Formula; Space group; Case; Functional; Remark; Formation energy [eV]
Na2AcSbTe4; P2/m; neutral Te interstitial, 32-atom cell, from the pure elements; GGA-PBEsol; -; 0.4
MoNbTa6; Cmmm; neutral interstitial carbon, 32-atom simulation cell, with respect to the elemental phases; TM; doubtful: it includes the strain energy of another functional's geometry; -1.2
Ta3Hf2Si4; P21/c; neutral silicon-site vacancy (next to 3 Hf, 1 Si and 5 Ta), 36-atom simulation cell, with respect to the elemental phases; PET-MAD-S 1.6 (machine-learned potential); -; 2.7
RhRuHf2; Fm-3m; neutral ruthenium-site vacancy, 32-atom simulation cell, with respect to the elemental phases; HSE; doubtful: it includes the strain energy of another functional's geometry; 2.1
Cu4NaS4; P-3m1; neutral antisite sulfur on the copper sublattice (3-fold site), 36-atom simulation cell, with respect to the elemental phases; MACE-MPA-0 (machine-learned potential); -; 2.0
Ni5Pd2Pt; Pmm2; neutral nickel-site vacancy (site 4 of 5), 32-atom simulation cell, with respect to the elemental phases; PET-OMat-S (machine-learned potential); -; 1.1
NbAlSr2O6; I4/m; neutral aluminum-site vacancy, 40-atom simulation cell, with respect to the elemental phases; SevenNet-l3i5 (machine-learned potential); -; 12.0
ScYN2; Pmm2; neutral scandium-site vacancy (site 2 of 4), 32-atom simulation cell, with respect to the elemental phases; PET-OMat-S (machine-learned potential); -; 8.6
Al6AgNiRu2; Amm2; neutral ruthenium-site vacancy (next to 1 Ag, 9 Al and 4 Ru), 30-atom simulation cell, with respect to the elemental phases; PET-OMat-S (machine-learned potential); -; 1.9
Cu4RhMg5; P4/mmm; neutral antisite magnesium on the copper sublattice (14-fold site), 40-atom simulation cell, with respect to the elemental phases; r²SCAN+SOC; doubtful: it includes the strain energy of another functional's geometry; 0.4
Hf2CaBaO6; Imm2; neutral oxygen-site vacancy (site 3 of 3), 30-atom simulation cell, with respect to the elemental phases; MACE-MPA-0+D3(BJ) (machine-learned potential); -; 6.6
YO; R-3m; neutral oxygen-site vacancy, supercell of 28 atoms, under yttrium-rich conditions; r²SCAN; -; 0.6